Formula, Case, Theory, Remark, Result
monoclinic HfO2, "Ru_{Hf}, charge -3, spin 1/2, about C1 symmetry, nucleus: O with 3 Hf at 2.04 to 2.20 Å and 1 Ru at 2.06 Å, 2.06 Å from the atom with the most spin", PBEsol on HSE06 geometries, this charge is never the stable one, ¹⁷O A_iso 0.86 MHz; anisotropic ¹⁷O hyperfine coupling constant b (A∥ = a + 2b) -0.80 MHz; e²qQ/h for ¹⁷O -1.76 MHz; net unpaired spin inside the atomic Voronoi polyhedron 0.007 electrons
"methylated amorphous SiO2 (a model of SiOCH), with 2.8 Si-CH3 and 1.4 OH per nm², carrying the product of O-H* + Mo(NtBu)2(NMe2)2 → O-Mo(NtBu)2(NMe2)* + HNMe2", "reaction Mo(NtBu)2(NMe2)* + H2 → MoH(NtBu)(NHtBu)(NMe2)*, supercell area of 1.45 nm²", r2SCAN+rVV10, not checked against measurements; one patch of a glass that a learned potential made; the reference surface relaxed to a lower form; the slab may have a lower form, "activation energy from the adsorbed state 1.46 eV; saddle-point energy relative to the isolated reactants 1.40 eV; reaction energy to the adsorbed products, relative to the separated reactants -0.12 eV"
H2O2 adsorbed on amorphous InGaZnO4 with 6.9 OH per nm², "coverage 0.86 per nm², intact", HSE06-D3//r2SCAN+rVV10, "not checked against measurements; one small patch, and a learned potential made the glass; the surface is metastable, as it has a lower form", binding energy to the surface (negative if bound) -1.09 eV
B-Ta2O5, Cu_{Ta}, r²SCAN, the spin is unsure, unpaired-spin count for q = +3 3; unpaired-spin count for q = +1 1; unpaired-spin count for q = -2 2; unpaired-spin count for q = -3 1; unpaired-spin count for q = -4 0.0; Cu local moment for q = +3 (PAW sphere) 0.91 μB
"H2O2 adsorbed on Si0.5Ge0.5(100)-(2×1), with one Cl on each dimer atom", "coverage 0.82 per nm², intact", r2SCAN+rVV10, "one random arrangement of the alloy; at best metastable, as a reacted form is lower in r2SCAN+rVV10", smallest H-acceptor separation among adsorbate-donated O-H···Cl hydrogen bonds 2.30 angstrom; largest adsorption-induced change in O-H bond length 0.016 angstrom; largest change in O-O bond length on adsorption -0.005 angstrom
CCC(CH3)CO + O → CCC(CH2)CO + OH reaction with all species adsorbed on Ru(10-15), -, harmonic transition-state theory on r2SCAN+rVV10//rev-vdW-DF2, the same calculation in rev-vdW-DF2 missed its lab check on barriers, "log₁₀(k_1/s⁻¹), forward step, per site with θ = 1 for each adsorbed reactant, T = 200 °C -1.5; log₁₀(k_1/s⁻¹), forward step, per site with θ = 1 for each adsorbed reactant, T = 300 °C 0.8; log₁₀(k_1/s⁻¹), forward step, per site with θ = 1 for each adsorbed reactant, T = 400 °C 2.5; log10 of the reverse rate coefficient in s⁻¹ per surface site at 300 °C, for unit coverages of the reacting species 4.0"
"AlN with dual cation substitution by B (8.33%) and Lu (8.33%) in the layered-hexagonal (h-BN-type) phase, layers held planar", "unstressed, disorder represented by a single Al40B4Lu4N48 quasirandom cell", HSE06 on r2SCAN+rVV10 geometries, not checked against measurements, "valence-band maximum relative to that of the wurtzite phase, aligned at the anions 0.95 eV; ΔCBM vs. wurtzite, anion alignment -0.03 eV"
TS for the gas-phase reaction of MoO2Br2 with SiH(OSiH3)3 to give MoH(O)2Br and SiBr(OSiH3)3, singlet path; second reactant: a molecular model of a hydride; surface modeled: silica, ωB97X-D3(BJ), -, imaginary frequency magnitude 135 cm⁻¹; internuclear distance R(Mo–Si) of the additional bond between the two reactant fragments 3.21 angstrom; Mayer bond order of the extra molybdenum–silicon bond connecting the two reactant fragments 0.15; net charge of the first reactant fragment from Hirshfeld population analysis -0.03 e
Se-site P in free-standing 2H-MoSe2 single layer, -, HSE06, -, favored charge state with the Fermi energy at the gap centre -1 e; most positive stable charge state 0.00 e; minimum stable charge state -1 e
a vacancy of Mo beside an adatom of H in free-standing monolayer 2H-MoTe2, -, dielectric-dependent range-separated hybrid r2SCAN, such values missed their lab check, (+/2+) level relative to the valence band maximum -0.17 eV; (+/2+) level's depth below the conduction band minimum 2.07 eV; charge-state transition energy E(+2/+1) on the absolute vacuum scale -5.57 eV
single Mo adatom on the W(110) surface whose outermost layer is one-quarter Sb, -, PBEsol, "not checked against measurements; the adatom is metastable, as it's lower once it enters or rearranges the surface; it may sink or react before it hops; the added element's arrangement is assumed", "E_d (hopping, easiest direction) 1.080 eV; adatom–surface atom exchange barrier, E_ex 0.600 eV"
a-InGaZnO (In:Ga:Zn = 1:3:2), "O atom (bonded to 3 Ga; 2.82 Å from the defect) at an O vacancy holding one H (charge -1; as H on metal; the missing O was bonded to 3 Ga; nearest metals Ga at 1.6 Å, Ga at 1.8 Å, Ga at 2.1 Å, Ga at 3.4 Å and Ga at 3.6 Å)", LAK on r2SCAN geometries, "such values missed their lab check; a learned potential made the glass; metals trap two of the electrons, and in HSE06 such forms are almost never as stable as charge +1; the sign means little, as η is near 1", C_Q(¹⁷O) -4.09 MHz
short-circuited Pt(001)/BaTiO3(001)/Pt(001) capacitor with a tetragonal P4mm film, "13 cation planes thick, ending in BaO, fcc Pt strained to fit the film, abrupt single-domain model", RPBE on r2SCAN+rVV10 geometries, not checked against measurements, E_z in the film (+z along the out-of-plane polarization) 1.5 MV/cm
Si dangling bond (backed by three C) with N in place of the Si near the interface of Al2O3 on 4H-SiC(0001), "distance from interface 1 0.9 Å, within 4H-SiC, (0001) Si-face in contact with Al2O3", HSE06, one site in one model; this method missed its lab check, "a_iso (14N, atom with the most spin, q = -1) 57.3 MHz"
single W adatom on 1 ML pseudomorphic Pd/Mo(110), -, PBEsol, "the same calculation in r2SCAN+rVV10 missed its lab check on metal adatoms; the adatom is metastable, as it's lower once it enters or rearranges the surface; the added element's arrangement is assumed", energy of adsorption from the free atom (negative for stable adsorption) -5.050 eV
gaseous Fe(CO)3, name: tricarbonyliron, ωB97M-V//ωB97X-D3(BJ), a ground state's spin is unsure, "Fe 3d character of the excess-electron orbital in the relaxed anion 44 %; C 2p character of the excess-electron orbital in the relaxed anion 31 %; O 2p character of the excess-electron orbital in the relaxed anion 18 %; residual weight of the relaxed anion's extra-electron orbital after projecting out the occupied free-atom shells 4 %; r_rms (added-electron orbital, anion at its optimized geometry) 1.7 angstrom"